Simulation summary

Crystal; Symmetry; Theory; Density ρ [g/cm³]; Energy above the lowest-energy combination of other phases [meV/atom]; E_coh per atom [eV per atom]; D(EF) [per eV per atom]
Ce3GeSi5; P-62m; DFT-PBE; 5.80; 18; 5.04; 1.06